Calculations on Ca3PtO in Pm-3m with DFT-PBE yield an enthalpy of formation of -1.51 eV/atom.
Calculations on MoMg2BaO6 in P-1 with DFT (r2SCAN) yield an enthalpy of formation of -2.73 eV/atom.